crystal & system & functional & remark & mean size of the quadrupole coupling C_Q of ¹¹⁵In (over all) [MHz] & mean size of the quadrupole coupling C_Q of ¹¹⁵In (over the 12 bonded to 5 O) [MHz] & mean size of the quadrupole coupling C_Q of ¹¹⁵In (over the 12 bonded to 6 O) [MHz] \\
\hline
am-InGaZnO$_4$ & 24 In atoms, quenched, defect-free, sample ID 2 & HSE06 on r²SCAN geometries & such values missed their lab check, which had only other elements; a learned potential made the glass & 200 & 235 & 164 \\